formula; symmetry; method; result
CaPt₂Ga₂; I4/mmm; r2SCAN; ρλ figure of merit along the worst transport axis 18.4 ×10⁻¹⁶ Ω m²
Ti₂Mn₃Co; R3̄m; r2SCAN; "ρλ figure of merit along the worst transport axis 15.1 ×10⁻¹⁶ Ω m²; transport spin polarisation 38 %"
Yb₄Ni₆Al₂₃; C2/m; r2SCAN; ρλ figure of merit along the worst transport axis 64.5 ×10⁻¹⁶ Ω m²
BaPd₆In₄; P6̄m2; r2SCAN; ρλ figure of merit along the worst transport axis 20.9 ×10⁻¹⁶ Ω m²
HfPtGa; P6̄2m; r2SCAN; ρλ figure of merit along the worst transport axis 591 ×10⁻¹⁶ Ω m²
Zr3ZnC; Cmmm; r2SCAN; ρλ figure of merit along the worst transport axis 39.5 ×10⁻¹⁶ Ω m²
DyPtAl; Pnma; r2SCAN; ρλ figure of merit along the worst transport axis 26.0 ×10⁻¹⁶ Ω m²
Sc₄Pt₅Cu; P4/mmm; r2SCAN; ρλ figure of merit along the worst transport axis 35.9 ×10⁻¹⁶ Ω m²
V₃Mo₃Ru; P2₁/m; r2SCAN; ρλ figure of merit along the worst transport axis 12.1 ×10⁻¹⁶ Ω m²
ScRhBi₂; P4/nmm; r2SCAN; ρλ figure of merit along the worst transport axis 27.7 ×10⁻¹⁶ Ω m²
Pt₇InAs₂; I4/mmm; r2SCAN; ρλ figure of merit along the worst transport axis 17.7 ×10⁻¹⁶ Ω m²
CrCoNi₆; Amm2; r2SCAN; "ρλ figure of merit along the worst transport axis 11.3 ×10⁻¹⁶ Ω m²; transport spin polarisation 3 %"